* TiWRuAl₂ (I4mm), -1% [100] uniaxial strain: DFT-PBEsol electronic density of states near the Fermi level (within about 0.2 eV) 0.726 states/eV per atom, applied uniaxial stress (σ > 0 for tension) -0.938 GPa